DFT results

Crystal, System, Functional, Remark, Maximum atomic displacement of O relative to its ideal position [Å]
anatase TiO2 with 1 Zn for Ti and 2 Ta for Ti in 16 formula units, "lowest arrangement found, stress-free, space group P-4m2", r2SCAN+rVV10, not checked against measurements, 0.22
periodic (111) heterostructure of alternating CaTiO3 and CaZrO3 perovskite layers, "repeated bilayer of 2 and 2 cation planes, free of stress, monoclinic space group Pc", r2SCAN+rVV10, not checked against measurements, 0.69